CrMo3O12 (space group Pm)
functional: rVV10
mean distance from the Cr site to its 5 nearest neighbours: 1.849 Å

CrMoO6 (space group Pm)
functional: rVV10
mean distance from the Cr site to its 5 nearest neighbours: 1.852 Å